DFT results

Q: What does HSE give for a $\mathrm{Os_{Ti}}$ center in rutile (O$_{2}$Ti) (charge +3, spin 1/2, about D2h symmetry, nucleus: Ti with 6 O at 1.91 to 2.09 Å, 3.64 Å from the atom with the most spin, mean of 4 alike) (remark: hardly checked against measurements for such a metal)?
A: The ⁴⁷Ti isotropic hyperfine coupling constant is -2.82 MHz and the axial component of the ⁴⁷Ti hyperfine tensor, (A∥ − a$_{iso}$)/2 is -0.40 MHz.

Q: What does ωB97X-D3(BJ) give for the gas-phase abstraction Co(Me-amd)2 + H → Co(CH3NC(CH2)NCH3)(Me-amd) + H2 (Me-amd: N,N'-dimethylacetamidinate)?
A: The activation entropy at 298 K and 1 bar (from separated reactants, quintet path) is -93.2 J/(mol K) and the zero-point contribution to the activation enthalpy (from separated reactants, quintet path) is -6.3 kJ/mol.

Q: What does r²SCAN give for the Mn_Co-C_i pair in Co (space group #225) (supercell size: 108 sites)?
A: The d(Mn–C) in the lowest-energy structure found is 1.95 Å.

Task: estimate the B3LYP-D4/C-PCM result for the third transition state in the aqueous cleavage of the Ge-Si bond of Ge(SiH3)(OH)F-SiH3 (a cluster model of SiGe) by HF2⁻ (3 further explicit waters, etchant at 1 mol/L, associative path; at this point: 2 H transfers).
Answer: germanium–silicon separation along the bond to the leaving group 4.182 Å and imaginary-mode frequency ν$_{i}$ (magnitude) 1019 cm⁻¹

Task: estimate the r²SCAN+rVV10 result for the band of the O-H stretch of hydrogen-bonded OH bonded to Si (the lower in wavenumber of 2 such; one mode per cell) at the reacting site before the step O-Ru(C5H5)(CO)2* + H2O → O-Ru(OH)(CO)2* + CpH (earlier: RuCpEt(CO)2 binds at O-H and loses Et as C2H6) on hydroxylated α-cristobalite SiO$_{2}$(101) (single silanols, 4.9 OH/nm²) (cell area 1.6 nm²) (remark: not checked against measurements).
Answer: IR intensity per cell from the dynamic dipole normal to the surface 23 km/mol

Task: estimate the rev-vdW-DF2 result for the band of the C-H stretch of CH3 bonded to N (the lower in wavenumber of 2 such; 4 modes per cell) at the reacting site after the step SiMe2(NMe2)2 → SiMe2(NMe2)* + NMe2* on bare α-Al2O3(0001) (1.4 nm² cell) (remark: such values missed their lab check in r2SCAN+rVV10; other bonds also changed, which the equation doesn't show; the product may have lower forms).
Answer: intensity-weighted mean harmonic frequency 2796 cm⁻¹

Q: What does r²SCAN+rVV10 give for a Si atom (bonded to 2 N and 2 C) of intact adsorbed SiMe2(NMe2)2 on uncovered (111) face of platinum (coverage 0.94 × 10¹⁴ cm⁻²)?
A: The d_Si-N is 1.81 Å, the smallest bond length d(Si–C) is 1.85 Å, the longest Si–C bond length is 1.87 Å and the z coordinate relative to the highest non-hydrogen atom of the slab without adsorbate is 3.2 Å.

Task: estimate the r²SCAN result for an O atom (bonded to 3 In and 1 Zn; to 4 In without the defect; 3.22 Å from the defect) at an O vacancy (charge +2; the missing O was bonded to 1 In and 2 Zn; nearest metals Zn at 2.0 Å, In at 2.2 Å, Zn at 2.4 Å, Ga at 2.7 Å and Ga at 2.7 Å) in amorphous InGaZnO4 (remark: such values missed their lab check; a learned potential made the glass).
Answer: C_Q(¹⁷O) 3.53 MHz and η (EFG) 0.43

Task: estimate the r²SCAN result for an O vacancy near an interface of the La-doped HfO$_{2}$/SiO$_{2}$ bilayer on Si(001) (4.8 Å into the amorphous HfO2 from interface 2, the first interface of SiO2 with HfO2, total charge 0, reaction: the O vacancy + H2 → 2 H on its cations) (remark: one path at one site in one model; not checked against measurements).
Answer: reverse energy barrier 2.30 eV

Q: What does r²SCAN+rVV10 give for the band of the rock of CH3 bonded to Si (mixed with the wag of SiH2 bonded to C and Si; 2 modes per cell) at the reacting site after the step SiH3CH3(g) → SiH2CH3* + H* (at the two atoms of one dimer (bare Si and bare Si)) on clean Si$_{0.5}$Ge$_{0.5}$(001)-(2×1) surface (cell area 2.5 nm²) (remark: the product may have lower forms)?
A: The harmonic wavenumber of the lowest mode in the band is 870 cm⁻¹, the max. harmonic freq. in the band is 889 cm⁻¹, the harmonic wavenumber for polarization perpendicular to the surface is 870 cm⁻¹ and the ω$_{harm}$ (E ∥ surface) is 875 cm⁻¹.

Task: estimate the r²SCAN+rVV10 result for the reaction Nb-O + CH3OH → Nb-OCH3 + H-O of one molecule with one Nb-O bond in Nb$_{2}$O$_{5}$ (amorphous) (single typical site: bond length 1.83 Å, Nb under attack with 5 O neighbors, departing O with 2 Nb neighbors and a bond angle of 136°) (remark: a learned potential made the glass; other bonds change too; includes a lasting rearrangement of the glass).
Answer: zero-point energy correction to the pre-reaction complex energy (relative to the free gas and the empty glass) 0.11 eV

Q: What does r²SCAN+rVV10//rev-vdW-DF2 give for the ALD surface step H$_{2}$O$_{2}$* + Cl* → OOH* + HCl* on Mo(110) with 8.9 nm⁻² of preadsorbed Cl (surface cell area 1.12 nm²) (remark: the same calculation in rev-vdW-DF2 missed its lab check on clean surfaces' barriers; an adsorbed state may be short-lived; only a state on top of the layer, and a chemisorbed one may have been missed; the saddle has no imaginary mode on a rigid slab; the layer rearranges into a higher form than its reference, and a lower one may exist; a reactant or product has no intact minimum)?
A: The activation barrier with respect to the separately adsorbed reactants is 0.67 eV.